Calculated properties

HISS gives the oxygen vacancy with adjacent nitrogen substitution (2 N for 2 O) close to the interface of amorphous SiO2 on amorphous InGaZnO4 (model 2) (depth in a-InGaZnO4 = 3.2 Å, relative to interface 1) (remark: one site in one model; one charge is only metastable; involves a charge at which two N have bonded as N2 or its anion; the defect moves or rebonds away from this site; a nearby site is lower; a lower state of another sort isn't counted; includes a wider rearrangement of the stack; an unsure charge correction; the same calculation in HSE06 missed its lab check) a transition level above valence band of amorphous InGaZnO4 (+6/+5) of 4.58 eV.

HSE06 predicts that W on Ga's site near the interface of amorphous Al2O3 on amorphous InGaZnO4 (0.6 Å into the amorphous InGaZnO4 from interface 2, at a site bonded to 5 O) (remark: one site in one model; one charge is only metastable; the glass itself may hold the carrier; an unsure charge correction) has a transition level above valence band of amorphous InGaZnO4 (+2/+1) of 3.30 eV, a transition level below conduction band of amorphous InGaZnO4 (+2/+1) of -0.67 eV, a transition level above valence band of amorphous Al2O3 (+2/+1) of 3.17 eV and a transition level below conduction band of amorphous Al2O3 (+2/+1) of 2.27 eV.